First-principles data

[rVV10] C3H20N4Se10 (space group Fmm2), constrained to the C3H20N4S10 lattice (remark: doubtful): directionally averaged hole effective mass (harmonic mean) = 2.251 m₀
[r2SCAN meta-GGA] LaAlF6 (space group Fm-3m), under uniaxial strain of +1% in the [110] direction (remark: doubtful): directionally averaged hole effective mass (harmonic mean) = 5.797 m₀
[TASK] Sr3Mg2Ag2Bi4 (space group P-3m1) (remark: doubtful: the gap is so narrow that the bands may be inverted): directionally averaged hole effective mass (harmonic mean) = 0.035 m₀
[HISS] Cu2MnHfS4 (space group Fmm2) (remark: doubtful): directionally averaged hole effective mass (harmonic mean) = 1.477 m₀
[DFT (PBEsol)] lead molybdate (PbMoO4) (space group I41/amd): directionally averaged hole effective mass (harmonic mean) = 0.589 m₀, Voigt–Reuss–Hill shear modulus = 17.87 GPa, modulus of elasticity (Hill average) = 49.35 GPa, elastic tensor component C11 = 111.5 GPa, elastic tensor component C12 = 30.95 GPa [observed: PbMoO4 (I41/a): shear modulus = 24.45 GPa (298 K, Hill average from single-crystal elastic constants, ultrasonic pulse), Young's modulus = 66 GPa]
[r2SCAN+rVV10] BaSrTl4S4 (space group P2/m): directionally averaged hole effective mass (harmonic mean) = 0.368 m₀
[r2SCAN meta-GGA] SrTiIrGa (space group F-43m): directionally averaged hole effective mass (harmonic mean) = 0.486 m₀
[r2SCAN meta-GGA] BaAg2SiSe4 (space group I-42m): directionally averaged hole effective mass (harmonic mean) = 0.434 m₀
[r2SCAN meta-GGA] Ba6MoWO12 (space group R-3), -2% biaxial strain in the (10-10) plane (remark: doubtful): directionally averaged hole effective mass (harmonic mean) = 3.845 m₀
[DFT-LDA] calcite-type InBO3 (space group R-3c), -1% uniaxial strain along [1-100] (remark: doubtful): directionally averaged hole effective mass (harmonic mean) = 1.427 m₀
[SOGGA] RbKNaP (space group P63mc): directionally averaged hole effective mass (harmonic mean) = 0.994 m₀, Voigt–Reuss–Hill shear modulus = 10.43 GPa, modulus of elasticity (Hill average) = 26.05 GPa, elastic tensor component C11 = 35.49 GPa, elastic tensor component C12 = 12.34 GPa
[vdW-DF-cx] Rb2LaYO4 (space group P2/m): directionally averaged hole effective mass (harmonic mean) = 1.091 m₀
[r2SCAN+D3(BJ)-ATM] C6HCl2N3O6 (space group C2), 1.5 GPa (remark: doubtful): directionally averaged hole effective mass (harmonic mean) = 4.136 m₀
[r2SCAN+D3(BJ)-ATM] C6H18BGaO (space group P21/c), 2 GPa: directionally averaged hole effective mass (harmonic mean) = 3.578 m₀
[AM05] TlLiZnS2 (space group I-4m2): directionally averaged hole effective mass (harmonic mean) = 0.496 m₀, Voigt–Reuss–Hill shear modulus = 18.27 GPa, modulus of elasticity (Hill average) = 47.54 GPa, elastic tensor component C11 = 82.55 GPa, elastic tensor component C12 = 24.37 GPa
[r2SCAN meta-GGA] sodium gallate (NaGaO2) (space group R-3m) (remark: doubtful): directionally averaged hole effective mass (harmonic mean) = 1.289 m₀